Calculations on a neutral Cd-on-Zn antisite in Cd3ZnTe4 (P-43m) (32-atom cell, from the pure elements) with GGA-PBEsol yield a defect formation enthalpy ΔH_f of 0.0 eV. With DFT-LDA, we obtain for neutral V_{Zn} in zinc oxide (F-43m) (32 atoms per supercell) (remark: doubtful: the moment doesn't fit the electron count, so bands are partly filled on this k-mesh) a total spin moment per cell of 0.892 Bohr magnetons and a maximum local spin moment of 0.142 Bohr magnetons. Calculations on the (10-10) surface of Zr2BC (R-3m) (4.8 Å film) with GGA-PBE yield an electron work function of 3.5 eV. Calculations on ordered MoTe0.5S1.5 (Cm) with PET-OMAD-S+D3(BJ) (machine-learned potential) yield a volume per atom of 18 Å3/atom. With HSE06 hybrid DFT, we obtain for an isolated sheet of GeBiSbTe4 (R3m) (1L) a computed energy gap of 0.6 eV. In the lab, bulk GeBiSbTe4 (trigonal, R-3m) shows a band gap of 0.2 eV. With vdW-DF, we obtain for a neutral As vacancy in KMgAs (P4/nmm) (24-atom cell, from the pure elements) (remark: doubtful: it includes the strain energy of another functional's geometry) a defect formation enthalpy ΔH_f of 4.1 eV. Calculations on Bi_{Mo} (next to 6 Se) in ordered MoS0.5Se1.5 (P3m1) (site fraction 1/8) with DFT-LDA (remark: doubtful) yield a total spin moment per cell of 0.000 Bohr magnetons and a maximum local spin moment of 0.000 Bohr magnetons. With DFT-LDA, we obtain for the rhombohedral bismuth(11-20) surface (9.2 Å thick film) (remark: doubtful: it includes the strain energy of another functional's geometry) a surface energy γ of 0.5 J/m2. When Bi (phase not stated) is measured, the mean surface energy is 0.55 J/m² (523 K). Calculations on InGaAl2P3N (Pm) with DFT-LDA (remark: doubtful: it includes the strain energy of another functional's geometry) yield an energy relative to the composition-weighted average of InGaAl2N4 and InGaAl2P4 in their Pm forms of 132.8 meV/atom. With PBE+D3, we obtain for GaAl2AsP2 (Imm2) a volume per atom of 22 Å3/atom. Calculations on GePb3C3Sn (Pmm2) with MACE-MPA-0 (machine-learned potential) yield a Debye temperature from elastic wave velocities of 244.5 K. Calculations on Hf substituting for Zr (site 2 of 2) in Zr3TiN4 (R-3m) (1 in 12) with GGA-PBE yield a unit-cell edge length a of 3.197 Å, a unit cell dimension c of 31.17 Å, an average nearest-neighbor distance at the 6-coordinate dopant site of 2.243 Å and a per-atom volume change ΔV/V_0 of -0.225 %.